DFT results

Al(CH3)Cl2 adsorbate on RuAl(100), Al-terminated; rev-vdW-DF2; shortest Al-Ru distance (adsorbate Al, surface Ru): 2.55 Å; shortest bond from adsorbate Al to surface Al: 2.81 Å; shortest Cl-Al distance (adsorbate Cl, surface Al): 2.38 Å; d(Al–C) in the adsorbate: 1.98 Å; d(C–H) in the adsorbate: 1.10 Å; d(Al–Cl) in the adsorbate: 2.35 Å
gaseous CCl2Br2⁻, doublet, anion of: dibromodichloromethane; ωB97X-D3(BJ); central atom–ligand distance d(C–Cl): 1.745 Å; minimum center–ligand bond length r(C–Br): 1.918 Å; longest C–Br distance from the central atom to a ligand: 2.658 Å; θ(Br–C–Br): 108 deg; smallest Br–C–Cl bond angle: 107 deg; ∠(Br–C–Cl)_max: 111 deg
one adsorbed Ru atom on the bare (100) surface of TiC; r²SCAN+rVV10 (remark: this method missed its lab check on barriers); lowest hopping diffusion barrier: 0.452 eV
the reaction Rh(cyclo[CH2CH2CHCHCH2CHCHCH])(acac)* → Rh(acac)* + cyclo[CH2CH2CHCHCH2CHCHCH]* on Rh(111), acac: acetylacetonate; rev-vdW-DF2 (remark: this method puts whole depositions too far uphill); reaction energy relative to isolated adsorbed species, without coadsorbate interactions: 0.45 eV
Mg + Ru system (two neutral atoms in free space), lowest-energy spin-unrestricted solution found; scalar-relativistic ωB97M-V (remark: unlike r2SCAN's); net number of unpaired electrons at 0.2 Å: 0.00; net number of unpaired electrons at 0.25 Å: 0.00; net number of unpaired electrons at 0.3 Å: 0.00; net number of unpaired electrons at 0.7 Å: 4; net number of unpaired electrons at 2.4 Å: 2
bare Cu(111) surface, reaction Si(nPr)(OMe)3 → Si(nPr)(OMe)2* + OMe* (Si(nPr)(OMe)3 = trimethoxy(propyl)silane), A = 1.48 nm² per cell; rev-vdW-DF2//r²SCAN+rVV10 (remark: not checked against measurements); reaction energy to the adsorbed products relative to the separated reactants (annealed surface): -0.05 eV
H-decorated Fe_In defect in the near-interface region of a-Al2O3 on bixbyite In2O3(001), located in bixbyite-type In2O3 at a distance of 3.7 Å from interface 1; r2SCAN meta-GGA (remark: one site in one model; not checked against measurements); binding energy (positive if bound) relative to interstitial H 7.3 Å into the bixbyite In2O3 (Fermi level at the VBM of bixbyite In2O3): -0.41 eV; binding energy (positive if bound) relative to interstitial H 7.3 Å into the bixbyite In2O3 (Fermi level at mid-gap of bixbyite In2O3): 0.07 eV; binding energy (positive if bound) relative to interstitial H 7.3 Å into the bixbyite In2O3 (Fermi level at the CBM of bixbyite In2O3): 0.07 eV
monoclinic IGZO (InGaZnO4) (P2/m, monoclinic), manganese-on-gallium substitution (Mn(Ga)), Ga and Zn ordered in rows, charge 0, spin 2, about Cs symmetry, nucleus: In with 6 O at 2.15 to 2.27 Å, 3.66 Å from the atom with the most spin; HSE06 hybrid DFT (remark: the isotropic part lacks core polarization); A_iso(¹¹⁵In): 7.80 MHz; axial component of the ¹¹⁵In hyperfine tensor, (A∥ − a_iso)/2: 0.67 MHz
amorphous Al2O3 surface with an OH density of 7.2 nm⁻², MoCl5 adsorbed on a full inhibitor layer of phenol (bound by phenol + OH* → C6H5O* + H2O; 3.6 per nm²), less one molecule per cell,, A = 1.11 nm² per cell; rev-vdW-DF2//r²SCAN+rVV10 (remark: not checked against measurements; one patch of a glass that a learned potential made; the slab has a lower form); energy of molecular adsorption, with negative values meaning bound: -1.10 eV
wurtzite AlN with 12.5% Be on the cation sublattice compensated by V_N on 4.17% of N sites, fully relaxed Al42Be6N46 supercell, one special quasi-random structure; r2SCAN meta-GGA; ε_⊥^S (static, E ⊥ c): 7.71; clamped static relative permittivity along the c axis: 9.29
α-cristobalite SiO2(101) with 4.9 Q3 silanols per nm², etch step (*NH)2(*O)SiF + H(g) → (*NH)(*O)SiHF + *NH• (H• breaking the Si-N back bond, from the Si side; NH in place of two of the site's O neighbours), surface area of 1.63 nm² per cell; r²SCAN+rVV10; r(Si-H) at the TS, bond formed: 1.47 Å; interatomic Si-N distance in the activated complex (bond cleaved by the reaction): 2.55 Å; lower bound for the TS imaginary mode (magnitude): 81 1/cm
gaseous OsF4, name: osmium tetrafluoride; binary-encounter-Bethe (BEB) theory on Hartree-Fock orbitals with an ωB97M-V threshold (remark: not checked against measurements; Hartree-Fock's electronic state may differ from DFT's; a ground state's spin is unsure); electron-impact ionisation rate coefficient for Maxwellian electrons at kT = 2 eV: 1.6e-17 m³/s; electron-impact ionisation rate coefficient for Maxwellian electrons at kT = 3 eV: 2.5e-16 m³/s; electron-impact ionisation rate coefficient for Maxwellian electrons at kT = 5 eV: 3.1e-15 m³/s; electron-impact ionisation rate coefficient for Maxwellian electrons at kT = 10 eV: 2.8e-14 m³/s
gaseous BeI2, name: beryllium diiodide; binary-encounter-Bethe (BEB) theory on Hartree-Fock orbitals with an ωB97M-V threshold (remark: not checked against measurements); maximum total electron-impact ionization cross section: 12.3 Å²; position of the maximum in the electron ionisation cross-section: 53 eV
bare Ru(0001), intact adsorbed HBr, coverage 0.99 per nm²; r²SCAN on r²SCAN+rVV10 geometries (remark: at best metastable, as a reacted form is lower); work function after adsorption: 4.49 eV
bare W(110) surface, reaction HfCp(NMe2)3 → C11H22HfN3* + H* (by C-H scission; HfCp(NMe2)3 = (cyclopentadienyl)tris(dimethylamido)hafnium) at a full inhibitor layer of butanethiol (bound by BuSH → C4H9* + S* + ½ H2; 2.7 per nm²), A = 1.48 nm² per cell; optB88-vdW//r²SCAN+rVV10 (remark: not checked against measurements; an unconfirmed saddle; the inhibitors move aside, over an unknown barrier); transition-state energy relative to the separated reactants: 0.42 eV; activation energy from the adsorbed state: 1.56 eV; change in transition-state energy on inhibition, inhibited minus uninhibited, most favourable site on each surface: 2.95 eV
amorphous phase of In-Ga-Zn-O with 5:1:3 cation stoichiometry, O atom (bonded to 2 In, 1 Ga and 1 Zn; 2.54 Å from the defect) at interstitial H (charge -1; as H on metal; nearest metals In at 1.8 Å, Ga at 2.0 Å, Ga at 2.6 Å, Zn at 2.8 Å and In at 3.4 Å); r2SCAN meta-GGA (remark: not checked against measurements; a learned potential made the glass; usually not the lowest form at this charge; without the cell's charged background, about 0.2 eV higher per unit of positive charge; with the core hole its sign may differ); ΔE_B(O 1s, initial state) with respect to the pristine-film O average: -0.13 eV; initial-state ΔBE(O 1s) vs. the same atom without the defect: -0.11 eV
W(110)/HfO2(100)/W(110) heterostructure in short circuit with HfO2 in the P42/nmc phase, 8 cation planes thick, clamped to the polar phase's lattice, pseudocubic indices, fourfold axis in the plane along the polar phase's long axis, bcc W strained to fit the film, abrupt single-domain model; LDA on r²SCAN+rVV10 geometries (remark: not checked against measurements); change in the capacitor's total energy on going from the polar film to this phase: 72 meV per formula unit; part of the energy relative to the polar capacitor that comes from the two interfaces and the field: -0.09 J/m²
gas-phase ion-pair formation e⁻ + tBuNHNH2 → NHtBu⁺ (rearranged) + NH2⁻ + e⁻, parent molecule: tert-butylhydrazine; CCSD(T)//ωB97X-D3(BJ) (remark: not checked against measurements); thermochemical threshold E_th(0 K): 6.99 eV
C in place of one Ni atom in the top plane of the ferromagnetic Ni(111) surface, C relaxes off the site; r²SCAN+rVV10 on rescaled rev-vdW-DF2 geometries (remark: the same calculation in rev-vdW-DF2 missed its lab check on pure metals); substitution energy E_sub with μ_C = E(CH4) − 2 E(H2) in the gas phase and μ_Ni from FM bulk Ni: 2.95 eV; seg. energy (ref. like site at depth 4.0 Å, negative favors this site): -0.68 eV
InGaZnO4 in the R3m structure with 11.1% Sb occupancy of the Zn positions (dopant density 1.4×10²¹ cm⁻³), ordered uncharged dopants in a crystal with separate gallium and zinc layers, r2SCAN-optimized lattice of the undoped material, spin-orbit effects ignored; r2SCAN meta-GGA (remark: not checked against measurements); theoretical mean energy of the Sb s level in the gap (above the valence band edge): 1.38 eV; theoretical bottom of the Sb s level in the gap (above the valence band edge): 1.20 eV; theoretical top of the Sb s level in the gap (above the valence band edge): 1.44 eV; filling of the Sb s level in the gap: 100 %; share on Sb of the Sb s level in the gap: 29 %
monoclinic AgMo6Te6 (C2/m, monoclinic), r²SCAN geometry, b < c < a setting; LAK (remark: without dispersion, so weakly bound layers or chains may lie too far apart); ⟨v_F⟩: 2.43 ×10⁵ m/s
polar orthorhombic (Pca21) Hf0.5Zr0.5O2 with Ge on 6.25% of the cation sites, (001) film at 0% biaxial strain, one quasi-random Hf15Zr15Ge2O64 cell, uniform polarization reversal with the polar and spacer layers swapping roles; r²SCAN+rVV10; mean anion travel with respect to the cation sublattice: 0.478 Å; effective charge of an anion over its travel: -1.93 e
the gas-phase dissociative electron attachment e⁻ + MoEtCl → MoCl + C2H5⁻; r²SCAN-D4//ωB97X-D3(BJ) (remark: not checked against measurements); thermochemical threshold E_th(0 K): 2.81 eV
gas-phase dissociative electron attachment e⁻ + YCl3(NHMe2) → YCl3⁻ + HNMe2; r²SCAN-D4//ωB97X-D3(BJ) (remark: not checked against measurements); thermochemical threshold E_th(0 K): 0.08 eV
gas-phase dissociative electron attachment e⁻ + SiMe3(OAc) → SiMe2(OAc)⁻ (rearranged) + CH3; r²SCAN-D4//ωB97X-D3(BJ) (remark: not checked against measurements); thermochemical threshold E_th(0 K): 2.52 eV
indium(III) phosphide (InP), silicon interstitial (Si(i)), charge state +2, free-carrier scattering neglected, defect concentration 1 × 10²⁰ cm⁻³; PBEsol (partly with r²SCAN force constants) + T-matrix and Boltzmann transport (remark: the same calculation in r2SCAN missed its lab check on dopants that give free carriers; the defect's scattering is probably a little low); average phonon-defect scattering rate at 0.5 THz due to force-constant changes only: 0.0092 ns⁻¹; average phonon-defect scattering rate at 1 THz due to force-constant changes only: 0.93 ns⁻¹; average phonon-defect scattering rate at 1.5 THz due to force-constant changes only: 33 ns⁻¹; average phonon-defect scattering rate at 2 THz due to force-constant changes only: 85 ns⁻¹; average phonon-defect scattering rate at 3 THz due to force-constant changes only: 260 ns⁻¹
the reaction AlH2(acac)* → AlH2* + acac* on Ir(111), acac: acetylacetonate; harmonic transition-state theory on optB88-vdW//rev-vdW-DF2 (remark: the same calculation in rev-vdW-DF2 missed its lab check on barriers; a bond is so stretched that an adsorbate may be little more than its pieces; the path may rise further; the barrier may be far too high, as the path may not begin at the reactant's lowest pose; only an estimate, as no saddle converged); log10 of the forward rate constant in s⁻¹ at 200 °C: -25.0; log10 of the forward rate constant in s⁻¹ at 300 °C: -18.6; log10 of the forward rate constant in s⁻¹ at 400 °C: -14.2; common logarithm of the rate constant of the back reaction in s⁻¹ per site, at 300 °C and unit coverages: -4.0
Te + La system (two neutral atoms in free space), lowest electronic state found, relative to the separated-atom limit; scalar-relativistic MP2 (remark: not checked against measurements); interatomic potential energy U(r) at r = 0.4 Å: 7249.8 eV; interatomic potential energy U(r) at r = 0.45 Å: 5185.4 eV; interatomic potential energy U(r) at r = 0.5 Å: 3785.8 eV; interatomic potential energy U(r) at r = 0.6 Å: 2072.6 eV; interatomic potential energy U(r) at r = 0.7 Å: 1249.6 eV; interatomic potential energy U(r) at r = 0.8 Å: 791.5 eV
amorphous phase of In-Ga-Zn-O with 1:3:6 cation stoichiometry, O atom (neighbours Zn at 1.88 Å (which has 3 O), Ga at 1.97 Å (4 O), Zn at 2.04 Å (4 O), Zn at 2.07 Å (4 O); 2.38 Å from the defect) at an O vacancy (charge +2; the missing O was bonded to 1 Ga and 3 Zn; nearest metals Ga at 2.1 Å, Zn at 2.4 Å, Zn at 2.4 Å, Zn at 2.6 Å and Zn at 2.9 Å); LAK ΔSCF on r²SCAN geometries (remark: not checked against measurements; a learned potential made the glass; includes a lasting rearrangement of the glass; without the cell's charged background, about 0.2 eV higher per unit of positive charge); O 1s core-level shift (CLS) from the mean O binding energy in the pristine film: 0.70 eV
wurtzite AlN with Lu on 8.33% of the cation sites, (0001) film at -1% biaxial strain, one quasi-random Al44Lu4N48 cell, single domain; DFT (PBEsol) (remark: the same calculation in r2SCAN+rVV10 missed its lab check); clamped-film piezoelectric coefficient d33,f along the film normal: 4.72 pm/V
AlN (P63mc), threading edge (a-type) dislocation, Burgers vector 1/3⟨11-20⟩, line along [0001], glide plane (1-100), core structure: 5/7 ring, dipole array with cores 18 Å apart; r2SCAN meta-GGA (remark: not checked against measurements; microscopy shows another core structure); minimum aluminum-nitrogen bond length at the dislocation core: 1.81 Å; max. Al-N bond length (dislocation core): 2.05 Å; length of the Al-Al bond in the dislocation core: 2.28 Å; length of the N-N bond in the dislocation core: 1.61 Å
cubic aluminum (Al) (Fm-3m, cubic), Cu_Al–Cu_Al defect pair, periodic simulation cell of 108 sites; PBEsol on rescaled r²SCAN geometries (remark: the same calculation in r2SCAN missed its lab check on indium's pairs in Cu and Ag; takes r2SCAN's k-mesh correction, which is too large for this functional; may not be converged with the k-mesh); binding energy E_b in the most energetically favorable arrangement identified (positive values indicate attraction): 0.068 eV